Computed values

crystal & space group & case & theory & remark & binding energy to the step (from its best terrace site to its best step site, positive if it gathers at steps) [eV] & change in the step energy per length (on moving the Bi from the terrace to the step) [meV/Å] & log10 of the ratio of its best step site's occupancy to its best terrace site's (dilute Boltzmann estimate at 25 °C) & log10 of the ratio of its best step site's occupancy to its best terrace site's (dilute Boltzmann estimate at 200 °C) & log10 of the ratio of its best step site's occupancy to its best terrace site's (dilute Boltzmann estimate at 400 °C) \\
\hline
cubic copper (Cu) & No. 225 & Bi impurity on the (111) surface, close-packed, square-faceted A steps separated by 12.4 Å terraces on unreconstructed vicinal (557), one Bi for every 7.6 Å of step & r²SCAN+rVV10 on rescaled PBEsol geometries & this method missed its lab check & 0.49 & -65 & 8.3 & 5.2 & 3.7 \\